formula  space group  theory  absorption cross section per unit volume of a small sphere in water from 400 to 700 nm [μm²/μm³]  absorption cross section per unit volume of a small sphere in water from 700 to 1350 nm [μm²/μm³]
GaRu4Ti5  P4/mmm  r2SCAN  7.5  3.2
Zn4AuY5  P4/mmm  r2SCAN  18  7.2